compound & symmetry & functional & result \\
\hline
triclinic Ag$_2$SeBr$_8$ & P$\bar{1}$ & r2SCAN+rVV10 & theoretical direct band gap 1.22 eV \\
hexagonal CaPd$_2$Al$_3$ & P6/mmm & r2SCAN & ε″ (interband, 0.5 eV) 70; ε″ (interband, 0.75 eV) 46; ε″ (interband, 1 eV) 29; ε″ (interband, 1.25 eV) 16; ε″ (interband, 1.5 eV) 8.6; ε″ (interband, 2 eV) 6.5 \\
K3BiO4 & P-1 & r2SCAN & principal EFG component V$_{zz}$ at the Bi site -18.4 ×10²¹ V/m²; asymmetry parameter η of the Bi EFG tensor 0.84; abs(C$_Q$) for Bi 188 MHz; highest-frequency Bi NQR line 29.4 MHz \\
IrGaAl & Pnma & r2SCAN & unscreened Drude plasma frequency ħω_p 4.64 eV; minimum unscreened ħω_p over polarizations 2.83 eV; energy of the lowest plasmon mode 19.86 eV; solar absorptivity of the opaque material 54 %; visible light transmission (VLT) through a 10 nm film 31 %; energy width ΔE of the hyperbolic window 0.55 eV \\
monoclinic In$_{10}$SnS$_{14}$ & Pm & r2SCAN shifted to the HSE06 gap & RI at 589 nm (along b) 3.04; RI at 589 nm (vibration direction 47° from a) 3.13; refractive index at 36° from [001] at a wavelength of 589 nm 3.18 \\
rhombohedral BiMg$_2$InO$_6$ & R3 & r2SCAN + spin-orbit coupling & spin splitting of the valence band 9 meV; spin splitting Δ$_{CB}$ 0.00 meV \\
orthorhombic SrRhAl$_4$ & Pmma & r2SCAN & V/N 19.8 Å^3/atom \\
rhombohedral Mg(OTf)2 & R$\bar{3}$ & r2SCAN+rVV10 & conduction-band effective mass 1.00 mₑ \\
LaAcO2Te & I4mm & r2SCAN & elastic stiffness C11 148 GPa; elastic stiffness C12 36.9 GPa; elastic stiffness C13 38.6 GPa; elastic stiffness C33 100 GPa; elastic stiffness C44 20.5 GPa; elastic stiffness C66 48.9 GPa \\
tetragonal Ca$_2$FeAsO$_6$ & P4mm & r2SCAN+U & formation energy relative to the convex hull 126 meV atom⁻¹; density ρ 4.25 g/cm^3 \\
rhombohedral NaY$_2$PaS$_6$ & R3 & HSE06 & theoretical band gap 3.35 eV \\
orthorhombic SrCa$_3$Ni & Pmn2$_1$ & r2SCAN+rVV10 & energy width ΔE of the hyperbolic window 0.00 eV; absorptive part ε$_2$ of the interband dielectric function averaged from 800 to 2500 nm 35 \\
TiAl2Ge & I4/mmm & r2SCAN & ε″ (interband, 0.5 eV) 10; ε″ (interband, 0.75 eV) 13; ε″ (interband, 1 eV) 29; ε″ (interband, 1.25 eV) 45; ε″ (interband, 1.5 eV) 32; ε″ (interband, 2 eV) 35 \\
Mg2VPd8 & C2/m & r2SCAN & mean atoms-in-molecules (AIM) charge on Mg 1.59 e; mean atoms-in-molecules (AIM) charge on V 1.28 e; mean atoms-in-molecules (AIM) charge on Pd -0.56 e \\
Na3NpV2S6 & C2/m & r2SCAN & average Bader volume per Na atom 9.0 Å^3; average Bader volume per Np atom 18.7 Å^3; average Bader volume per V atom 10.7 Å^3; average Bader volume per S atom 28.4 Å^3 \\
D022 TaNi$_3$ & I4/mmm & r2SCAN & (ρλ)_max (worst transport axis) 14.7 ×10⁻¹⁶ Ω m² \\